Within r2SCAN with spin–orbit coupling, electrons in BaS2 in C2/c is found to have a Seebeck coefficient S at T = 600 K and doping concentration 1e+18 cm⁻³ of -744 uV/K, a Seebeck coefficient S at T = 600 K and doping concentration 1e+19 cm⁻³ of -546 uV/K, a Seebeck coefficient S at T = 600 K and doping concentration 1e+20 cm⁻³ of -348 uV/K and a Seebeck coefficient S at T = 600 K and doping concentration 1e+21 cm⁻³ of -147 uV/K.
Within r2SCAN meta-GGA, TiSnO4 in I41md is found to have a highest phonon frequency ω<sub>max</sub> of 788 cm-1, a phonon band center of 379 cm-1, a Debye temperature Θ<sub>D</sub> based on the mean phonon frequency ⟨ω⟩ of 728 K, a width of the largest phonon bandgap of 25 cm-1, a zero-point vibrational energy of 70.5 meV atom⁻¹ and a specific heat at constant volume at 298 K of 0.484 J/g·K.
Within r2SCAN meta-GGA, Sr<sub>2</sub>BaSi<sub>3</sub>O<sub>9</sub> in P-1 (evaluated at temperature T = 300 K) is found to have a median MFP of heat-carrying phonons of 10 nm, a v<sub>median</sub> of heat-carrying phonons of 2.4 km/s and a median relaxation time of heat-carrying phonons of 4.2 ps.
N-type conduction in VZrO<sub>4</sub>F in C2/m was studied in HSE06 with spin–orbit coupling, where its Seebeck coefficient S at T = 900 K and doping concentration 1e+18 cm⁻³ equals -701 uV/K, its Seebeck coefficient S at T = 900 K and doping concentration 1e+19 cm⁻³ equals -503 uV/K, its Seebeck coefficient S at T = 900 K and doping concentration 1e+20 cm⁻³ equals -307 uV/K and its Seebeck coefficient S at T = 900 K and doping concentration 1e+21 cm⁻³ equals -127 uV/K.